Simulation summary

With r2SCAN, we obtain for SrIrPdGa2 (space group I-4m2) a states at the Fermi level per eV per atom of its element (Sr 4d) of 0.43, a states at the Fermi level per eV per atom of its element (Ir 5d) of 0.45, a states at the Fermi level per eV per atom of its element (Pd 4d) of 0.13, a states at the Fermi level per eV per atom of its element (Ga 4s) of 0.058 and a states at the Fermi level per eV per atom of its element (Ga 4p) of 0.41.
With r2SCAN, we obtain for La2PtSn2 (space group C2/m) a states at the Fermi level per eV per atom of its element (La 5d) of 0.95, a states at the Fermi level per eV per atom of its element (La 4f) of 0.086, a states at the Fermi level per eV per atom of its element (Pt 5d) of 0.20, a states at the Fermi level per eV per atom of its element (Sn 5s) of 0.024 and a states at the Fermi level per eV per atom of its element (Sn 5p) of 0.29.
With r2SCAN, we obtain for VMn2NiP2 (space group Pmc21) a states at the Fermi level per eV per atom of its element (V 3d) of 0.23, a states at the Fermi level per eV per atom of its element (Mn 3d) of 0.21, a states at the Fermi level per eV per atom of its element (Ni 3d) of 0.069 and a states at the Fermi level per eV per atom of its element (P 3p) of 0.029.
Calculations on Mn2AuS4 (space group Fd-3m) with r2SCAN yield a states at the Fermi level per eV per atom of its element (Mn 3d) of 0.45, a states at the Fermi level per eV per atom of its element (Au 5d) of 0.20 and a states at the Fermi level per eV per atom of its element (S 3p) of 0.44.